Simulation summary

optB88-vdW//rev-vdW-DF2 run on NO/NiSi₂(111) (Si-terminated) (remark: the same calculation in rev-vdW-DF2 missed its lab check on binding energies; the surface itself rearranges) finished: harmonic Gibbs free energy of adsorption at 10 Pa and 200 °C = -0.49 eV, harmonic Gibbs free energy of adsorption at 10 Pa and 300 °C = -0.22 eV, harmonic Gibbs free energy of adsorption at 10 Pa and 400 °C = 0.04 eV
rev-vdW-DF2 run on adsorbed AlCl3 on Ir(111) (remark: this method missed its lab check on binding energies) finished: harmonic Gibbs free energy of adsorption at 10 Pa and 200 °C = -0.78 eV, harmonic Gibbs free energy of adsorption at 10 Pa and 300 °C = -0.52 eV, harmonic Gibbs free energy of adsorption at 10 Pa and 400 °C = -0.27 eV
rev-vdW-DF2 run on SiI3N(C(CH3)(NCH3))(CH3) adsorbed on Ru/Si-terminated CsCl-type RuSi(110) (remark: this method missed its lab check on binding energies; a lower, chelated state may have been missed) finished: harmonic Gibbs free energy of adsorption at 10 Pa and 200 °C = 0.48 eV, harmonic Gibbs free energy of adsorption at 10 Pa and 300 °C = 0.81 eV, harmonic Gibbs free energy of adsorption at 10 Pa and 400 °C = 1.14 eV
optB88-vdW//rev-vdW-DF2 run on H2O adsorbed on Ni/Si-terminated NiSi(010) (axes b < a < c) (remark: the same calculation in rev-vdW-DF2 missed its lab check on binding energies) finished: harmonic Gibbs free energy of adsorption at 10 Pa and 200 °C = 0.56 eV, harmonic Gibbs free energy of adsorption at 10 Pa and 300 °C = 0.79 eV, harmonic Gibbs free energy of adsorption at 10 Pa and 400 °C = 1.02 eV
rev-vdW-DF2 run on cyclo-CH₂CH₂CH₂CH₂CHCH adsorbed on Ru(0001) (remark: this method missed its lab check on binding energies) finished: harmonic Gibbs free energy of adsorption at 10 Pa and 200 °C = -0.23 eV, harmonic Gibbs free energy of adsorption at 10 Pa and 300 °C = 0.03 eV, harmonic Gibbs free energy of adsorption at 10 Pa and 400 °C = 0.30 eV
optB88-vdW//rev-vdW-DF2 run on O₂ on the mixed cobalt/silicon-terminated CoSi₂ (110) surface (remark: the same calculation in rev-vdW-DF2 missed its lab check on binding energies) finished: harmonic Gibbs free energy of adsorption at 10 Pa and 200 °C = -1.98 eV, harmonic Gibbs free energy of adsorption at 10 Pa and 300 °C = -1.73 eV, harmonic Gibbs free energy of adsorption at 10 Pa and 400 °C = -1.50 eV
optB88-vdW//rev-vdW-DF2 run on AlCpCl2 adsorbed on Al-terminated γ-TiAl(110) (remark: the same calculation in rev-vdW-DF2 missed its lab check on binding energies) finished: harmonic Gibbs free energy of adsorption at 10 Pa and 200 °C = -0.70 eV, harmonic Gibbs free energy of adsorption at 10 Pa and 300 °C = -0.43 eV, harmonic Gibbs free energy of adsorption at 10 Pa and 400 °C = -0.16 eV
r²SCAN+rVV10//rev-vdW-DF2 run on IrF5 adsorbed on Al/Ir-terminated IrAl(110) (remark: the same calculation in rev-vdW-DF2 missed its lab check on binding energies; some starts fell apart, so it may be short-lived) finished: harmonic Gibbs free energy of adsorption at 10 Pa and 200 °C = -4.71 eV, harmonic Gibbs free energy of adsorption at 10 Pa and 300 °C = -4.40 eV, harmonic Gibbs free energy of adsorption at 10 Pa and 400 °C = -4.09 eV